Calculated properties

TmCuB$_{5}$O$_{10}$ (space group Ibam, No. 72), absolute temperature 300 K
functional: r²SCAN
frequency at 50% cumulative lattice thermal conductivity: 85 cm-1
frequency at 90% cumulative lattice thermal conductivity: 392 cm-1

W$_{3}$MoS$_{8}$ (space group P$\bar{6}$m2, No. 187), absolute temperature 300 K
functional: r2SCAN+rVV10
frequency at 50% cumulative lattice thermal conductivity: 107 cm-1
frequency at 90% cumulative lattice thermal conductivity: 148 cm-1

inverse spinel CuCo$_{2}$O$_{4}$ (space group Imma, No. 74), absolute temperature 600 K
functional: r2SCAN+U
frequency at 50% cumulative lattice thermal conductivity: 86 cm-1
frequency at 90% cumulative lattice thermal conductivity: 227 cm-1

Ba$_{3}$MnHf$_{2}$O$_{9}$ (space group P$\bar{3}$m1, No. 164), absolute temperature 300 K
functional: r2SCAN+U
frequency at 50% cumulative lattice thermal conductivity: 61 cm-1
frequency at 90% cumulative lattice thermal conductivity: 242 cm-1

AlVO4 (space group Cmcm), at 600 K
functional: r²SCAN
frequency at 50% cumulative lattice thermal conductivity: 123 cm-1
frequency at 90% cumulative lattice thermal conductivity: 332 cm-1

Ba3Sc2WO9 (space group P-3m1), at 300 K
functional: r²SCAN
frequency at 50% cumulative lattice thermal conductivity: 68 cm-1
frequency at 90% cumulative lattice thermal conductivity: 299 cm-1

AlCr4Se8 (space group F-43m), at 300 K
functional: r²SCAN
frequency at 50% cumulative lattice thermal conductivity: 40 cm-1
frequency at 90% cumulative lattice thermal conductivity: 90 cm-1

K$_{6}$CdO$_{4}$ (space group P6$_{3}$mc, No. 186), absolute temperature 300 K
functional: r²SCAN
frequency at 50% cumulative lattice thermal conductivity: 36 cm-1
frequency at 90% cumulative lattice thermal conductivity: 95 cm-1

In$_{2}$Ga$_{3}$As$_{3}$S$_{3}$ (space group Pmm2, No. 25), absolute temperature 300 K
functional: r2SCAN+rVV10
frequency at 50% cumulative lattice thermal conductivity: 47 cm-1
frequency at 90% cumulative lattice thermal conductivity: 106 cm-1

luzonite-type InGa3P4 (space group P-43m), at 600 K
functional: r²SCAN
frequency at 50% cumulative lattice thermal conductivity: 58 cm-1
frequency at 90% cumulative lattice thermal conductivity: 105 cm-1

NiCo$_{5}$O$_{12}$ (space group P$\bar{1}$, No. 2), absolute temperature 600 K
functional: r2SCAN+U+rVV10
frequency at 50% cumulative lattice thermal conductivity: 150 cm-1
frequency at 90% cumulative lattice thermal conductivity: 332 cm-1

Ca4Ta2O9 (space group P21/c), at 600 K
functional: r²SCAN
frequency at 50% cumulative lattice thermal conductivity: 53 cm-1
frequency at 90% cumulative lattice thermal conductivity: 243 cm-1

Gd$_{2}$GeB$_{2}$O$_{8}$ (space group Pbcn, No. 60), absolute temperature 600 K
functional: r²SCAN
frequency at 50% cumulative lattice thermal conductivity: 59 cm-1
frequency at 90% cumulative lattice thermal conductivity: 417 cm-1

La$_{2}$ScCrS$_{6}$ (space group P2$_{1}$/c, No. 14), absolute temperature 300 K
functional: r²SCAN
frequency at 50% cumulative lattice thermal conductivity: 47 cm-1
frequency at 90% cumulative lattice thermal conductivity: 182 cm-1

ErOF (space group R-3m), at 600 K
functional: r²SCAN
frequency at 50% cumulative lattice thermal conductivity: 71 cm-1
frequency at 90% cumulative lattice thermal conductivity: 220 cm-1

Co$_{4}$SnS$_{8}$ (space group F$\bar{4}$3m, No. 216), absolute temperature 600 K
functional: r²SCAN
frequency at 50% cumulative lattice thermal conductivity: 58 cm-1
frequency at 90% cumulative lattice thermal conductivity: 128 cm-1